Simulation summary

Within PBE0-D3(BJ), the gas-phase reaction SiEtF3 → SiEtF2 + F is found to have a d_reactant(Si-F), leaving ligand of 1.580 Å, a Σ(Wiberg-Mayer bond orders) to the leaving ligand of 0.68, a relaxed force constant of the bond that breaks of 563 N/m, a Bader fragment charge of the leaving ligand before dissociation of -0.85 e and a De (frozen fragment geometries) of 669 kJ mol⁻¹. Within PBE0-D3(BJ), the gas-phase reaction SiF3(OMe) → SiF2(OMe) + F is found to have a d_reactant(Si-F), leaving ligand of 1.573 Å, a Σ(Wiberg-Mayer bond orders) to the leaving ligand of 0.68, a relaxed force constant of the bond that breaks of 586 N/m, a Bader fragment charge of the leaving ligand before dissociation of -0.85 e and a De (frozen fragment geometries) of 667 kJ mol⁻¹.